Computed values

With DFT (r2SCAN), we obtain for Nb₄FeSi₃ in I4/mcm, tetragonal a worst-axis ρ0λ of 36.3 ×10⁻¹⁶ Ω m² and a transport spin polarization of 19 %.

Calculations on InHf₂Te₄ in P2/m, monoclinic with r2SCAN+rVV10 yield a worst-axis ρ0λ of 253 ×10⁻¹⁶ Ω m².

Calculations on Pt₂CuAl in P4/mmm, tetragonal with DFT (r2SCAN) yield a worst-axis ρ0λ of 24.5 ×10⁻¹⁶ Ω m².

With DFT (r2SCAN), we obtain for ZrCoGe3 in Cmmm a worst-axis ρ0λ of 51.5 ×10⁻¹⁶ Ω m².